## LiSnNO (space group Pmmn), with the lattice vectors of LiTiNO
r²SCAN-L results
average electron effective mass: 0.35 mₑ

## herzenbergite (SnS), +0.8% biaxial strain parallel to (001)
r²SCAN results
average electron effective mass: 0.27 mₑ
measured: unstrained SnS (Pnma): electron mass = 0.45 m_e (density-of-states, approximate)

## Sc2In2AlN5 (space group R3m)
r²SCAN results
average electron effective mass: 0.46 mₑ

## RbMg4Sb3 (space group P4/mmm), [001] axis strained uniaxially by -0.5%
AM05 results
average electron effective mass: 0.37 mₑ

## C4H16B5NO11 (space group P1), +1.5% biaxial strain parallel to (001)
rVV10 results
remark: doubtful: the cell isn't fully relaxed
average electron effective mass: 0.72 mₑ

## CaAg2SnS4 (space group I-42m)
mBJ results
average electron effective mass: 0.44 mₑ

## PbMg3SeTe3 (space group Pmm2)
r²SCAN results
average electron effective mass: 0.48 mₑ

## C2H6Zn (space group P21/c), pressure: 8 GPa
TASK results
average electron effective mass: 0.68 mₑ

## KHBr2 (space group I4/mcm)
GGA-PBEsol results
average electron effective mass: 0.34 mₑ

## SrB2O3F2 (space group P31m)
r²SCAN+rVV10 results
average electron effective mass: 0.50 mₑ

## K2Ti4O9 (space group C2/m), [010] axis strained uniaxially by -2.4%
GGA-PBEsol results
remark: doubtful: the k-points may have missed a band edge, or a crossing of bands
average electron effective mass: 2.23 mₑ

## MgZn4S4Te (space group I-4m2)
TASK results
average electron effective mass: 0.26 mₑ

## YInAl2N4 (space group C2/m)
mBJ results
average electron effective mass: 0.59 mₑ

## ordered Sn0.625Ge0.375O (space group P4mm), +0.75% biaxial strain parallel to (001)
r²SCAN+rVV10 results
average electron effective mass: 0.26 mₑ

## MgPb5Se2Te4 (space group P3m1)
GGA-PBEsol results
average electron effective mass: 0.20 mₑ

## LaSH (space group P-6m2)
DFT-LDA results
average electron effective mass: 0.36 mₑ

## RbPbRhF6 (space group F-43m), at 4 GPa
GGA-PBEsol results
average electron effective mass: 0.85 mₑ

## Mn2GeI6 (space group C2/m)
r²SCAN+rVV10 results
average electron effective mass: 1.17 mₑ

## CuInSi2O6 (space group R3)
r²SCAN results
average electron effective mass: 0.37 mₑ

## ordered Hf0.75Zr0.25O2 (space group P-4m2), -3% (001) biaxial strain, out-of-plane dimension fixed
GLLB-SC results
average electron effective mass: 1.13 mₑ

## Pb2Hf2ZrO8 (space group C2/m), at 20 GPa
GGA-PBEsol results
remark: doubtful
average electron effective mass: 1.08 mₑ

## C2H4N4 (space group P21/c), pressure: 1.5 GPa
HSE06+D3(BJ) results
average electron effective mass: 1.29 mₑ

## Mg4Zn3CdSe8 (space group C2)
GGA-PBEsol results
average electron effective mass: 0.14 mₑ

## Rb4CuAu3O8 (space group Cm), pressure: 1 GPa
GGA-PBEsol results
average electron effective mass: 2.26 mₑ